Computed values

HSE06 on r²SCAN geometries predicts that an O atom (bonded to 2 Ga and 1 Zn; 3.07 Å from the defect) at an O vacancy holding two H (charge +2; as one H on metal and a hydroxyl; the missing O was bonded to 1 Ga and 3 Zn; nearest metals Zn at 1.8 Å, Zn at 1.9 Å, Zn at 2.7 Å, Ga at 3.1 Å and In at 3.4 Å) in amorphous InGaZnO4 (remark: such values missed their lab check; a learned potential made the glass; the sign means little, as η is near 1) has a C_Q(¹⁷O) of 4.70 MHz.

transition-state theory on HSE06-D3(BJ)//r²SCAN+rVV10 predicts that the etch step (*O)3Si(OH) + HF(g) → (*O)2SiF(OH) + *OH (HF breaking the Si-O back bond, with a neighbouring group of the surface as the proton's relay) on amorphous SiO2 with 4.1 OH per nm² (at a site where one Si atom starts bonded to O at 1.59, O at 1.61, O at 1.64, O at 1.65 Å, 1.45 nm² cell) (remark: r2SCAN+rVV10 missed its lab check on barriers; one patch of a glass that a learned potential made; one site of one small amorphous model; the surface is metastable, as it has a lower form) has a common logarithm of the reaction frequency per free site in s⁻¹ at 250 °C, gas supplied at 1 Torr of -2.4, a common logarithm of the reaction frequency per free site in s⁻¹ at 600 °C, gas supplied at 1 Torr of -0.6, a log10 of the kinetic constant in s⁻¹ for the adsorbed molecule passing over the barrier at 25 °C of -7.8, a log10 of the kinetic constant in s⁻¹ for the adsorbed molecule passing over the barrier at 250 °C of 0.6 and a log10 of the kinetic constant in s⁻¹ for the adsorbed molecule passing over the barrier at 600 °C of 5.0.

PBEsol ΔSCF on r²SCAN+rVV10 geometries predicts that a Cl atom (bonded to Ta, and to Ir of the surface; one of 4 alike) of intact adsorbed TaCl5 on bare Ir(111) (coverage 0.98 per nm²) (remark: not checked against measurements) has a Cl 2p3/2 CLS w.r.t. Ta-bound Cl in TaCl5(g) (heavy-neighbour distance 2.27 Å, adsorbate-free surface WF added) of -2.24 eV.

r²SCAN+rVV10 predicts that one Ar atom in a-HfO2 (guest at the saddle point in one glass model's migration bottleneck, inside a ring with 5 Hf and 5 O members, centred 1.43 Å from the nearest atom before gas insertion, tightest contact Ar to O 2.46 Å) (remark: a learned potential made the glass; bonds of the glass change) has an Ar Bader charge of -0.02 e, a largest atomic displacement u_max (glass atoms only) of 1.61 Å, a deformation energy of the glass of 3.57 eV and a residual strain energy after gas removal of 2.22 eV.